First-principles data

r²SCAN+rVV10 shifted to the HSE06 gap run on KYZnSe3 in Cmcm finished: onset of direct absorption at 1 per μm = 3.21 eV, computed onset above band gap = 0.20 eV, onset of direct absorption at 10 per μm = 3.69 eV, direct absorption at 589 nm = 0.00 per μm, efficiency of an ideal solar cell 0.5 μm thick by direct absorption = 2.6 %
r²SCAN+U shifted to the HSE06 gap run on Y2CrSbO7 in Imma finished: onset of direct absorption at 1 per μm = 4.59 eV, computed onset above band gap = 1.06 eV, onset of direct absorption at 10 per μm = 5.80 eV, direct absorption at 589 nm = 0.00 per μm, efficiency of an ideal solar cell 0.5 μm thick by direct absorption = 0.0 %